Computed values

Crystal & Symmetry & Method & Result \\
\hline
Pt$_{6}$YCa$_{5}$ & Cmmm & r²SCAN & average Bader volume per Ca atom 12.6 Å^3; average Bader volume per Y atom 14.0 Å^3; average Bader volume per Pt atom 29.0 Å^3 \\
Cu$_{2}$Ba$_{3}$Sb$_{4}$ & C2/m & r2SCAN+rVV10 & average Bader volume per Ba atom 28.9 Å^3; average Bader volume per Cu atom 20.6 Å^3; average Bader volume per Sb atom 38.7 Å^3 \\
CuTaGe$_{2}$ & P4/nmm & r²SCAN & average Bader volume per Ta atom 14.7 Å^3; average Bader volume per Cu atom 12.0 Å^3; average Bader volume per Ge atom 16.8 Å^3 \\
Tl2NiCl5 & P4/mmm & r2SCAN+U+rVV10 & average Bader volume per Tl atom 30.8 Å^3; average Bader volume per Ni atom 9.0 Å^3; average Bader volume per Cl atom 26.7 Å^3 \\
SrAs$_{3}$ & C2/m & r2SCAN+rVV10 & average Bader volume per Sr atom 19.4 Å^3; average Bader volume per As atom 26.8 Å^3 \\
GaAg$_{2}$La$_{3}$ & P4/mmm & r²SCAN & average Bader volume per La atom 25.0 Å^3; average Bader volume per Ag atom 30.2 Å^3; average Bader volume per Ga atom 29.3 Å^3 \\
ScCu$_{2}$Se$_{3}$ & C2/m & r²SCAN & average Bader volume per Cu atom 13.9 Å^3; average Bader volume per Sc atom 10.7 Å^3; average Bader volume per Se atom 29.1 Å^3 \\
GaZn$_{2}$Rh$_{5}$B$_{2}$ & P4/mbm & r²SCAN & average Bader volume per Rh atom 15.4 Å^3; average Bader volume per Zn atom 11.1 Å^3; average Bader volume per Ga atom 11.0 Å^3; average Bader volume per B atom 6.5 Å^3 \\
Pd$_{7}$Zr & Fm$\bar{3}$m & r²SCAN & average Bader volume per Zr atom 12.4 Å^3; average Bader volume per Pd atom 15.9 Å^3 \\
Al$_{3}$InZn$_{4}$La$_{2}$ & P$\bar{4}$m2 & r²SCAN & average Bader volume per La atom 23.6 Å^3; average Bader volume per Zn atom 22.0 Å^3; average Bader volume per In atom 24.2 Å^3; average Bader volume per Al atom 15.6 Å^3 \\
RhCs$_{3}$Cl$_{6}$ & C2/m & r2SCAN+rVV10 & average Bader volume per Cs atom 39.1 Å^3; average Bader volume per Rh atom 13.2 Å^3; average Bader volume per Cl atom 32.2 Å^3 \\
Pd$_{9}$MoMg$_{2}$ & P4/mmm & r²SCAN & average Bader volume per Mg atom 5.4 Å^3; average Bader volume per Mo atom 13.2 Å^3; average Bader volume per Pd atom 17.4 Å^3 \\
MoTaTi & Cm & r²SCAN & average Bader volume per Ti atom 11.1 Å^3; average Bader volume per Ta atom 18.9 Å^3; average Bader volume per Mo atom 20.2 Å^3 \\
BiZr & Cmcm & r²SCAN & average Bader volume per Zr atom 18.5 Å^3; average Bader volume per Bi atom 32.3 Å^3 \\
C$_{2}$H$_{6}$N$_{10}$ & P$\bar{1}$ & r2SCAN+rVV10 & average Bader volume per C atom 6.2 Å^3; average Bader volume per H atom 3.4 Å^3; average Bader volume per N atom 13.3 Å^3 \\
Ni$_{3}$Fe$_{5}$ & Fmmm & r²SCAN & average Bader volume per Fe atom 11.1 Å^3; average Bader volume per Ni atom 11.9 Å^3 \\